Computed values

r2SCAN+rVV10//rev-vdW-DF2 predicts that the CH3CH(CH3)OH* → CH3C(CH3)OH* + H* step on Mo(110) with a PhCH3 precoverage of 1.1 nm⁻² (1.75 nm² cell) (remark: the same calculation in rev-vdW-DF2 missed its lab check on clean surfaces' barriers; the clean surface's cell may differ in width) has a difference in gas-referenced transition-state energy between the covered and clean surfaces (covered − clean) of 0.12 eV.
RPBE//rev-vdW-DF2 predicts that the reaction Rh(cod)(Cp)* → Rh(cyclo[CCHCHCHCH])(cod)* + H* on Rh(111) precovered with 7.6 O per nm² (1.57 nm² cell, cod: 1,5-cyclooctadiene) (remark: the layer has a lower arrangement that the search missed; the layer rearranges into a higher form than its reference, and a lower one may exist; the search may have missed a lower arrangement of the layer) has a difference in gas-referenced transition-state energy between the covered and clean surfaces (covered − clean) of 0.27 eV.
r2SCAN+rVV10//rev-vdW-DF2 predicts that HCOOH* → CHOH* + O* on Ru(10-15) precovered with 1.2 dmbd nm⁻² (1.69 nm² cell, dmbd: 2,3-dimethylbutadiene) (remark: the same calculation in rev-vdW-DF2 missed its lab check on clean surfaces' barriers; the clean surface was searched harder than the layer; the clean surface's cell may differ in width) has a difference in gas-referenced transition-state energy between the covered and clean surfaces (covered − clean) of 0.00 eV.
rev-vdW-DF2 predicts that the reaction AlI3* → AlI2* + I* on Al-terminated γ-TiAl(110) precovered with 17.5 Al per nm² (1.37 nm² cell) (remark: this method missed its lab check on clean surfaces' barriers; the clean surface's value is doubtful) has a difference in gas-referenced transition-state energy between the covered and clean surfaces (covered − clean) of 0.68 eV.
RPBE//rev-vdW-DF2 predicts that cleavage of SiH3N(CH3)2* into SiH2N(CH3)2* + H* on a tetragonal MoSi2(112) slab terminated by Si and pre-covered by 2.4 (CH3)3CN per nm² (1.65 nm² cell) (remark: it binds differently on the clean surface; the clean surface's cell may differ in width) has a difference in gas-referenced transition-state energy between the covered and clean surfaces (covered − clean) of 1.90 eV.
optB88-vdW//rev-vdW-DF2 predicts that Si2H6* → 2 SiH3* on Si-terminated Mo3Si(110) with 3.7 PF3/nm² preadsorbed (1.35 nm² cell) (remark: the same calculation in rev-vdW-DF2 missed its lab check on clean surfaces' barriers; the layer rearranges into a higher form than its reference, and a lower one may exist; the saddle is mainly another motion than the bond's breaking; the clean surface's value is doubtful) has a difference in gas-referenced transition-state energy between the covered and clean surfaces (covered − clean) of 0.73 eV.
optB88-vdW//rev-vdW-DF2 predicts that the reaction SiH3N(CH3)2* → SiH2N(CH3)2* + H* on Si-terminated CoSi2(111) precovered with 4.0 (Cp) per nm² (1.49 nm² cell) (remark: the same calculation in rev-vdW-DF2 missed its lab check on clean surfaces' barriers; the layer has a lower arrangement that the search missed; the saddle has no imaginary mode on a rigid slab; the layer rearranges into a higher form than its reference, and a lower one may exist; the clean surface was searched harder than the layer; it binds differently on the clean surface; the clean surface's cell may differ in width; the clean surface's value is doubtful) has a difference in gas-referenced transition-state energy between the covered and clean surfaces (covered − clean) of 1.15 eV.
rev-vdW-DF2 gives the reaction H2O* + O* → 2 OH* on Ru/Si-terminated CsCl-type RuSi(110) precovered with 14.4 Si per nm² (0.97 nm² cell) (remark: this method missed its lab check on clean surfaces' barriers; the surface itself rearranges; it binds differently on the clean surface) a difference in gas-referenced transition-state energy between the covered and clean surfaces (covered − clean) of -0.93 eV.
rev-vdW-DF2 gives the reaction Ni(iPr-dad)2* → Ni(iPr-dad)* + iPr-dad* on Al/Ni-terminated NiAl(110) precovered with 1.8 CH3CH(CH2)CH3 per nm² (1.64 nm² cell, iPr-dad: 1,4-diisopropyl-1,4-diazabutadiene) (remark: this method missed its lab check on clean surfaces' barriers; DFT didn't follow the whole path; the clean surface's value is doubtful) a difference in gas-referenced transition-state energy between the covered and clean surfaces (covered − clean) of 0.23 eV.
r2SCAN+rVV10//rev-vdW-DF2 gives the reaction CH3OH* → CH3* + OH* on Ir(211) precovered with 1.6 (EtCp) per nm² (1.82 nm² cell) (remark: the same calculation in rev-vdW-DF2 missed its lab check on clean surfaces' barriers; the clean surface's cell may differ in width) a difference in gas-referenced transition-state energy between the covered and clean surfaces (covered − clean) of 0.08 eV.
optB88-vdW//rev-vdW-DF2 gives the reaction HCN* → CH* + N* on Si-terminated tetragonal WSi2(112) precovered with 12.1 N per nm² (1.24 nm² cell) (remark: the same calculation in rev-vdW-DF2 missed its lab check on clean surfaces' barriers; the layer has a lower arrangement that the search missed; the barrier may be too high, as the path starts above the reactants' lowest state; the saddle has no imaginary mode on a rigid slab; the surface itself rearranges; counts from the reactant's rearranged layer; the top may be too high, as its layer is in a higher form than the reactant's; may include a further rebuilding of the surface; a lower path, on which other bonds change too, may exist; the barrier may be too low, as DFT didn't follow the whole path) a difference in gas-referenced transition-state energy between the covered and clean surfaces (covered − clean) of 0.28 eV.
rev-vdW-DF2 gives the reaction SiH3N(CH3)2* → N(CH3)2* + SiH3* on Si-terminated C54-TiSi2(111) precovered with 10.3 Cl per nm² (1.36 nm² cell) (remark: this method missed its lab check on clean surfaces' barriers; the layer has a lower arrangement that the search missed; the barrier may be too high, as the path starts above the reactants' lowest state; the surface itself rearranges; counts from the reactant's rearranged layer; the top may be too high, as its layer is in a higher form than the reactant's; may include a further rebuilding of the surface; DFT didn't follow the whole path; it binds differently on the clean surface; the clean surface's value is doubtful) a difference in gas-referenced transition-state energy between the covered and clean surfaces (covered − clean) of 2.90 eV.